Computed values

## a-SiO$_2$ (4.1 OH/nm²), reaction FC6H4NH2 → C6H5FN* + H* (by N-H scission, opening one of the surface's Si-O bonds), 1.45 nm² surface unit cell
r²SCAN+rVV10 results
remark: one patch of a glass that a learned potential made; the slab has a lower form
H–O separation at the saddle point for the bond that forms: 1.65 Å
N–Si separation at the saddle point for the bond that forms: 1.86 Å
N–H separation at the saddle point for the bond that breaks: 1.05 Å
O–Si separation at the saddle point for the bond that breaks: 2.43 Å
lower limit on the imaginary-mode wavenumber at the TS: 228 cm⁻¹

## a-HfO$_2$ (6.7 OH/nm²), reaction C6H12BO3* + H* → C6H13BO3 at a full inhibitor layer of pinacolborane (bound by HBpin + H* → BC6H12O2* + H2; 3.3 per nm²), 1.19 nm² surface unit cell
r²SCAN+rVV10 results
remark: one patch of a glass that a learned potential made
H–O separation at the saddle point for the bond that forms: 0.98 Å
O–H separation at the saddle point for the bond that breaks: 2.06 Å
O–Hf separation at the saddle point for the bond that breaks: 2.41 Å
lower limit on the imaginary-mode wavenumber at the TS: 122 cm⁻¹
zero-point energy (ZPE) correction to the activation barrier: 0.00 eV